When Ag impurity in trigonal divanadium nitride (V2N) in P-31m (rich limits set by the pure elements or spontaneous vacancies, ignoring other compounds) is calculated with r²SCAN (remark: this method missed its lab check), the equilibrium activation energy Q for diffusion via V vacancies in the V-rich limit, measured from its lowest-energy site is 5.07 eV and the activation energy for V-vacancy-mediated diffusion at equilibrium under N-rich conditions, referenced to the most stable site is 3.42 eV.